First-principles data

Crystal & Symmetry & System & Theory & Remark & Result \\
\hline
clean Ru(0001) & - & reaction Ru(dmpd)2 → C14H21Ru* + H* (by C-H scission; Ru(dmpd)2 = bis(2,4-dimethylpentadienyl)ruthenium), 10 Pa gas pressure, 1.01 nm² cell & transition-state theory on optB88-vdW//r2SCAN+rVV10 & r2SCAN+rVV10 missed its lab check on sticking probabilities; crowded by its periodic images & log k$_{b}$ (base 10, backward reaction, s⁻¹) at 250 °C 5.5; log10 of the reactive sticking coefficient at 250 °C 0.0 \\
clean W(110) & - & ordered monolayer of the thiol C11H24S (R-SH → RS* + ½ H2, R = undecyl), grafting density 4.72 molecules/nm², 1 per simulation cell & BEEF-vdW on rev-vdW-DF2 geometries & this kind of calculation missed its lab check; such changes were mostly too negative & Φ$_{coated}$ − Φ$_{uncoated}$ -1.95 eV \\
amorphous Si$_{2}$N$_{2}$O (1.7 NH$_{2}$/nm², 3.4 OH/nm², 3.4 NH/nm²) & - & reaction MoF6 → MoF5* + F* (opening one of the surface's Si-N bonds), 1.18 nm² of surface per supercell & r2SCAN+rVV10 & this method missed its lab check on barriers; a higher saddle may lie on the way; its edge-sharing tetrahedra may be unusually reactive; one patch of a glass that a learned potential made; the slab has a lower form & apparent barrier (transition state vs. separated reactants) 0.26 eV \\
wurtzite GaN & - & manganese on the gallium site paired with the gallium vacancy, overall spin moment 5 μB when the defect charge is 0, 4 μB when it is -1 & DD-r2SCAN + one-dimensional multiphonon theory with HSE06 coupling & the spin is unsure; the carrier changes its orbital on the way; from an extrapolated curve; such values missed their lab check badly, and real capture can be far faster & direct multiphonon-emission cross section for conduction-band electron capture at 300 K, q = 0 1.9e-24 cm² \\
Mg on the Ni site at the Σ3 (112)[1$\bar{1}$0] symmetric tilt grain boundary of CsCl-type NiAl & - & solute coverage 1.24 atoms/nm² & LAK + Landauer transport & the same calculation in r2SCAN missed its lab check on pure metals' clean boundaries; may not be converged & excess specific resistance relative to the clean boundary 0.040 fΩ m²; ASR (area-specific resistance) 0.346 fΩ m²; average reflection probability R 26.6 %; Landauer conductance per unit cross-sectional area 0.7676 ×10¹⁵ S/m² \\
monoclinic HfO$_{2}$ & - & arsenic on the oxygen site, charge +2, spin 1/2, on the O site with 3 Hf at a mean 2.08 Å, about C1 symmetry, nucleus: As with 1 O at 1.91 Å and 3 Hf at 2.56 to 2.83 Å, part of the defect and with the most spin & DD-PBE0 on HSE06 geometries & this charge is never the stable one; the isotropic part lacks core polarization & ⁷⁵As isotropic hyperfine coupling constant a$_{iso}$ 174 MHz; ⁷⁵As anisotropic HFCC (A∥ − A$_{iso}$)/2 211 MHz \\
amorphous InGaZnO4 (cooled at 3 K/ps) & - & Ga atom (bonded to 4 O; 3.36 Å from the defect) at an O vacancy holding two H (charge +2; as one H on metal and a hydroxyl; the missing O was bonded to 1 In, 1 Ga and 1 Zn; nearest metals In at 2.0 Å, Ga at 2.0 Å, Zn at 2.5 Å, Zn at 2.9 Å and Ga at 2.9 Å) & r2SCAN & such values missed their lab check; a learned potential made the glass & C_Q(⁷¹Ga) -10.8 MHz; asymmetry η$_{Q}$ of the quadrupole coupling tensor 0.38 \\
PtAl & P2$_{1}$3 & Pt-rich by 0.2 at.% & PBEsol + dilute-defect thermodynamics & the same calculation in r2SCAN missed its lab check on diffusion in compounds & Q$_{eff}$ (E$_{f}$ + E$_{m}$) for diffusion via Al vacancies at 300 °C 2.14 eV; Q$_{eff}$ (E$_{f}$ + E$_{m}$) for diffusion via Pt vacancies at 300 °C 4.72 eV; Q$_{eff}$ (300 °C, Al antisite-vacancy pair, formation + migration) 8.57 eV; Q$_{eff}$ (300 °C, Pt antisite-vacancy pair, formation + migration) 2.00 eV; apparent activation energy for interstitial-mediated diffusion at 300 °C, Al interstitial, formation plus migration 5.92 eV; apparent activation energy for interstitial-mediated diffusion at 300 °C, Pt interstitial, formation plus migration 4.27 eV \\